crystal, functional, remark, result
zinc telluride (110) deposited on KTbS2(10-14), r2SCAN+rVV10, -, ideal work of separation 0.398 J m⁻²; minimum distance across the interface d_min 2.38 Å; dipole-induced potential shift at the interface 1.19 eV
ruthenium(0001)/titanium dioxide (101) (rutile structure), r2SCAN+rVV10, this method failed a lab check: a work of adhesion's change between two substrates, "ideal work of separation 1.74 J m⁻²; effective work of adhesion min(W_sep, 2γ_metal) 1.74 J m⁻²; Young contact angle θ_Y 118 degrees"
Ca3Ti2O7(110)/tristrontium silicate (110) interface, r2SCAN+rVV10 with HSE06 band edges, -, hole barrier from the film into the substrate -0.760 eV; electron barrier from the substrate into the film -2.34 eV
cobalt monosilicide on an AlGaSb2(110) substrate, DFT-r2SCAN, -, interfacial energy σ 1.53 J m⁻²
Fm-3m Au(111) on R-3m Ba3Nb2O8(0001), r2SCAN+rVV10, this method failed a lab check: work of separation, ideal work of separation 0.446 J m⁻²
niobium(110)/sodium fluoride (001) (rock salt type), r2SCAN+rVV10, -, equilibrium interfacial distance d_0 2.62 Å
silver(111)/N-ended ditantalum nitride (−12−11) (ε-Fe2N type), r2SCAN+rVV10, -, "ideal work of separation 2.01 J m⁻²; effective work of adhesion min(W_sep, 2γ_metal) 2.01 J m⁻²; Young contact angle θ_Y 51.5 degrees; equilibrium interfacial distance d_0 1.74 Å"
SrTiO3/KTa0.75Nb0.25O3 on KTa0.75Nb0.25O3(001), a dielectric-dependent hybrid with spin–orbit coupling, this method failed a lab check: barrier for electrons, electron barrier from the first layer into the second layer -0.276 eV